Simulation summary

Formula; Space group; Method; Result
Ag1 Hf2 N1 Ti1; P4/mmm; DFT (r2SCAN); "electrons per atom (filled shells, Hf 5d) 2.9; band centre from the Fermi level (filled shells, Hf 5d) -2.37 eV; electrons per atom (filled shells, Ti 3d) 2.8; band centre from the Fermi level (filled shells, Ti 3d) -1.73 eV; electrons per atom (filled shells, Ag 4d) 9.6; band centre from the Fermi level (filled shells, Ag 4d) -5.25 eV"
Al4 La1 Ni2 Sc1; Amm2; DFT (r2SCAN); "electrons per atom (filled shells, Ni 3d) 8.9; band centre from the Fermi level (filled shells, Ni 3d) -2.22 eV; electrons per atom (filled shells, Al 3p) 2.3; band centre from the Fermi level (filled shells, Al 3p) -2.95 eV"